HSE06, as a correction to r2SCAN gives the (001) surface of DyNbO4 in I41/a (remark: 4f levels left out) an electron affinity by HSE06 of 3.04 eV and an ionisation energy by HSE06 of 8.49 eV.
HSE predicts that NiTh2N3 in Immm has a theoretical band gap of 0.0 eV.